## O vacancy near the interface of amorphous SiO2 on rutile SnO2(101), 0.3 Å into the rutile SnO2 from interface 1, total charge +1, reaction: H in the O vacancy → the vacancy + H on a nearby anion
HISS results
remark: one path at one site in one model; not checked against measurements
forward barrier height: 1.06 eV
barrier height for the reverse reaction: 0.03 eV
reaction energy ΔE_r (E_FS − E_IS): 1.02 eV

## α-quartz SiO2, Se-on-O substitution (Se_O), net magnetization 1 μB (q = +1), 0 μB (q = 0)
HSE06 results
remark: such values missed their lab check
energy released on relaxing charge state +1 from the equilibrium geometry of charge state 0 to its own: 0.99 eV
S_HR in charge state +1, from the geometry of charge state 0: 19
effective mode energy in charge state +1, one-dimensional +1/0 configuration coordinate: 42 meV
energy released on relaxing charge state 0 from the equilibrium geometry of charge state +1 to its own: 1.03 eV
S_HR in charge state 0, from the geometry of charge state +1: 18
effective mode energy in charge state 0, one-dimensional +1/0 configuration coordinate: 45 meV

## a-InGaZnO (In:Ga:Zn = 4:1:1), O atom (bonded to 2 In and 2 Zn; 2.83 Å from the defect) at interstitial H (charge -1; as H on metal; nearest metals Zn at 1.7 Å, Ga at 1.7 Å, Zn at 2.3 Å, Zn at 2.7 Å and Ga at 3.1 Å)
r2SCAN results
remark: such values missed their lab check; a learned potential made the glass; usually not the lowest form at this charge
¹⁷O quadrupole coupling constant (C_Q): -2.02 MHz
asymmetry parameter of the nuclear quadrupole interaction: 0.61

## low-density a-InGaZnO4 model with ρ = 5.53 g·cm⁻³, O atom (bonded to 1 In and 2 Ga; 2.21 Å from the defect) at interstitial H (charge +1; as a hydroxyl; nearest metals Ga at 2.3 Å, Zn at 2.6 Å, Zn at 2.7 Å, Ga at 2.9 Å and In at 3.1 Å)
LAK on r2SCAN geometries results
remark: such values missed their lab check; a learned potential made the glass
¹⁷O quadrupole coupling constant (C_Q): 4.60 MHz

## monoclinic HfO2, vacancy-Si pair (V_O–Si_Hf), charge +1, spin 1/2, on the O site with 3 Hf at a mean 2.08 Å, about C1 symmetry, nucleus: Hf with 6 O at 2.02 to 2.29 Å, 3.8 Å from the atom with the most spin
DD-PBE0 on HSE06 geometries results
remark: hardly checked against measurements for such a metal; this charge is never the stable one; the orbital term is left out, and may be large; the isotropic part lacks core polarization
Hf-177 isotropic HFCC: 239 MHz
¹⁷⁷Hf anisotropic hyperfine parameter b (A∥ = a + 2b): 11.0 MHz

## a-InGaZnO (In:Ga:Zn = 1:3:2), O atom (bonded to 2 Ga and 1 Zn at 1.88 to 1.93 Å), sample 1, generated by quenching, no defect introduced
LAK on r2SCAN geometries results
remark: such values missed their lab check; a learned potential made the glass
¹⁷O quadrupole coupling constant (C_Q): 5.72 MHz

## Cl-covered Cu(111) surface (atomic Cl adlayer), slab area 0.9 × 10⁻¹⁴ cm² per cell
rev-vdW-DF2 results
eΦ at an adsorbate coverage of 5.5 per nm²: 5.56 eV
Δq_Bader per adsorbate (mean, negative for electron gain) at 5.5 nm⁻²: -0.48 e
eΦ at an adsorbate coverage of 6.7 per nm²: 5.69 eV
Δq_Bader per adsorbate (mean, negative for electron gain) at 6.7 nm⁻²: -0.47 e
eΦ at an adsorbate coverage of 7.8 per nm²: 5.87 eV
Δq_Bader per adsorbate (mean, negative for electron gain) at 7.8 nm⁻²: -0.46 e

## rock salt Al0.83Sc0.17N with In on 2.08% of the cation sites, stress-free, one quasi-random Al39Sc8InN48 cell
LDA results
remark: the same calculation in r2SCAN+rVV10 missed its lab check
total energy difference with respect to the wurtzite phase: 124.5 meV per formula unit